Simulation summary

tetragonal Hf$_{4}$NbN$_{5}$ in I4/mmm, No. 139 by WC -> near-Fermi-level density of states (DOS, window half-width ≈ 0.2 eV) 0.288 states/eV per atom
cubic Pb in Fd$\bar{3}$m, No. 227, at 1.5 GPa by PBE+rVV10L -> near-Fermi-level density of states (DOS, window half-width ≈ 0.2 eV) 0.263 states/eV per atom, mean carrier speed at the Fermi energy 8.546 10⁵ m/s
hexagonal AlP in P$\bar{6}$m2, No. 187 by DFT-PBE -> near-Fermi-level density of states (DOS, window half-width ≈ 0.2 eV) 0.310 states/eV per atom, mean carrier speed at the Fermi energy 11.27 10⁵ m/s, total energy per atom referenced to the wurtzite (B4) structure 484.0 meV atom⁻¹
trigonal ordered Nb$_{0.5}$Ta$_{0.5}$Se$_{0.5}$Te$_{1.5}$ in P3m1, No. 156 by vdW-DF2 -> near-Fermi-level density of states (DOS, window half-width ≈ 0.2 eV) 1.143 states/eV per atom
trigonal BiPTe in P3m1, No. 156 by vdW-DF-cx -> near-Fermi-level density of states (DOS, window half-width ≈ 0.2 eV) 0.053 states/eV per atom
cubic Ta$_{3}$Sn in Pm$\bar{3}$m, No. 221 by DFT-r2SCAN -> near-Fermi-level density of states (DOS, window half-width ≈ 0.2 eV) 0.914 states/eV per atom
HfPdTe2S2 in P2/m by AM05 -> near-Fermi-level density of states (DOS, window half-width ≈ 0.2 eV) 0.312 states/eV per atom
FePtPdNi in Pmmm by DFT-PBE -> near-Fermi-level density of states (DOS, window half-width ≈ 0.2 eV) 0.837 states/eV per atom, mean carrier speed at the Fermi energy 3.332 10⁵ m/s, spin polarization around the Fermi energy -53.44 %, largest local spin magnetic moment μ$_{spin}$ 3.092 μ_B
SnRuBa$_{2}$O$_{6}$ in P4/mmm, no. 123, on the lattice of Sr2RuSnO6 by DFT-PBE -> near-Fermi-level density of states (DOS, window half-width ≈ 0.2 eV) 0.333 states/eV per atom, spin polarization around the Fermi energy 2.72 %, largest local spin magnetic moment μ$_{spin}$ 0.856 μ_B
tetragonal ordered Ba$_{0.5}$Sr$_{0.5}$TiS$_{3}$ in P4/mmm, No. 123 by DFT-PBEsol -> near-Fermi-level density of states (DOS, window half-width ≈ 0.2 eV) 0.266 states/eV per atom
rhombohedral Hf$_{2}$Y in R$\bar{3}$m, No. 166 by DFT-PBEsol -> near-Fermi-level density of states (DOS, window half-width ≈ 0.2 eV) 1.213 states/eV per atom, mean carrier speed at the Fermi energy 2.982 10⁵ m/s
rutile VO$_{2}$ in P4$_{2}$/mnm, No. 136, at 5 GPa by DFT (LDA) -> near-Fermi-level density of states (DOS, window half-width ≈ 0.2 eV) 0.754 states/eV per atom
HfZr2TiN4 in P2/m by LAK -> near-Fermi-level density of states (DOS, window half-width ≈ 0.2 eV) 0.377 states/eV per atom
CoAl3 in P4/mmm by DFT-r2SCAN -> near-Fermi-level density of states (DOS, window half-width ≈ 0.2 eV) 0.404 states/eV per atom, mean carrier speed at the Fermi energy 6.143 10⁵ m/s
cubic AlPb$_{2}$PS$_{6}$ in Fm$\bar{3}$m, No. 225 by DFT-PBE -> near-Fermi-level density of states (DOS, window half-width ≈ 0.2 eV) 0.576 states/eV per atom
trigonal MoReS$_{3}$Te in P3m1, No. 156, -1.5% biaxial strain in the (0001) plane by DFT-PBE -> near-Fermi-level density of states (DOS, window half-width ≈ 0.2 eV) 0.303 states/eV per atom
Mo2ReS3Se3, 2D slab by DFT-r2SCAN (remark: doubtful: the average over energy may be far from the value at the Fermi level itself, and can even change the other way) -> near-Fermi-level density of states (DOS, window half-width ≈ 0.2 eV) 0.466 states/eV per atom
trigonal CSi$_{5}$ in P3m1, No. 156 by DFT (LDA) -> near-Fermi-level density of states (DOS, window half-width ≈ 0.2 eV) 0.112 states/eV per atom
monoclinic CaLaPd$_{4}$Ge$_{4}$ in C2/m, No. 12, +3% uniaxial strain along [010] by DFT-PBEsol -> near-Fermi-level density of states (DOS, window half-width ≈ 0.2 eV) 0.521 states/eV per atom, strain energy per atom 5.733 meV atom⁻¹, uniaxial tensile stress (negative in compression) 3.490 GPa
monoclinic TiSnNbSe$_{6}$ in Cm, No. 8 by DFT (LDA) -> near-Fermi-level density of states (DOS, window half-width ≈ 0.2 eV) 0.348 states/eV per atom
B2 RuSi by DFT-r2SCAN -> near-Fermi-level density of states (DOS, window half-width ≈ 0.2 eV) 0.109 states/eV per atom
orthorhombic Cr$_{2}$OTeI$_{2}$ in Pmm2, No. 25 by TPSS -> near-Fermi-level density of states (DOS, window half-width ≈ 0.2 eV) 0.482 states/eV per atom, spin polarization around the Fermi energy 87.12 %, largest local spin magnetic moment μ$_{spin}$ 3.355 μ_B
monoclinic TaMo$_{3}$CN in Cm, No. 8 by SCAN -> near-Fermi-level density of states (DOS, window half-width ≈ 0.2 eV) 0.522 states/eV per atom
HfTiGeSi3 in C2, +1% uniaxial strain along [100] by DFT-r2SCAN -> near-Fermi-level density of states (DOS, window half-width ≈ 0.2 eV) 0.319 states/eV per atom